| crystal | space group | system | method | remark | highest phonon wavenumber at q = 0 (without LO–TO splitting) [cm⁻¹] |
|---|---|---|---|---|---|
| CdSnNAs | R3m | - | PET-OMAD-S (machine-learned potential) | without LO-TO splitting | 405 |
| Co3Ni | P2/m | - | MACE-MPA-0 (machine-learned potential) | without LO-TO splitting | 264 |
| Sc2GaAl3N6 | Cm | - | SevenNet-l3i5 (machine-learned potential) | without LO-TO splitting | 785 |
| Al2PBi | P3m1 | - | DFT (PBEsol) | without LO-TO splitting | 414 |
| InGaTe2 | P4/mmm | - | SevenNet-l3i5 (machine-learned potential) | without LO-TO splitting | 118 |
| niobium(III) nitride | Fm-3m | at the lattice parameters of ZrN | DFT (PBE) | without LO-TO splitting | 214 |
| CdCoS2 | R3m | - | PET-OMat-S (machine-learned potential) | without LO-TO splitting | 326 |
| hafnium titanate | P-4m2 | at the lattice parameters of HfZrO4 | r2SCAN meta-GGA | without LO-TO splitting | 632 |
| Tl2LiSbI6 | Fm-3m | - | PET-OMat-S (machine-learned potential) | without LO-TO splitting | 200 |
| niobium(IV) sulfide | - | ultrathin sheet, biaxial in-plane strain ε = +6% | revPBE | without LO-TO splitting | 354 |
| RbZn2AsS | I-4m2 | - | DFT (PBE) | without LO-TO splitting | 319 |
| Fe2Co4InSb | R-3m | - | MACE-MPA-0 (machine-learned potential) | without LO-TO splitting | 229 |